Simulation summary

With RPA@PBEsol//r²SCAN+rVV10, we obtain for MeNH2 adsorbed on amorphous SiO2 with 4.1 OH per nm² (coverage 0.69 per nm², intact) (remark: the same calculation in CCSD(T)-corrected RPA+rSE missed its lab check; one small patch, and a learned potential made the glass; the surface is metastable, as it has a lower form) an Ead (negative values indicate attraction to the surface) of -0.81 eV.
With LAK on r²SCAN geometries, we obtain for a Ga atom (bonded to 4 O; 3.98 Å from the defect) at interstitial H (charge -1; as H on metal; nearest metals Zn at 1.7 Å, In at 2.2 Å, In at 2.2 Å, Ga at 2.9 Å and In at 3.3 Å) in low-density amorphous InGaZnO4 (4.75 g/cm³) (remark: such values missed their lab check; a learned potential made the glass; usually not the lowest form at this charge; includes a lasting rearrangement of the glass) a ⁷¹Ga quadrupolar coupling constant C_Q of 22.2 MHz.